{"formula": "ordered MoTe1.5Se0.5", "case": "isolated sheet", "xc": "revPBE", "remark": "doubtful: it includes the strain energy of another functional's geometry", "alloy formation energy referenced to the corresponding MoTe2 and MoSe2 sheets [meV atom⁻¹]": -21.37}
{"formula": "Mo3Te2Se4", "case": "sheet", "xc": "PW91", "remark": "doubtful: it includes the strain energy of another functional's geometry", "alloy formation energy referenced to the corresponding MoTe2 and MoSe2 sheets [meV atom⁻¹]": 6.647}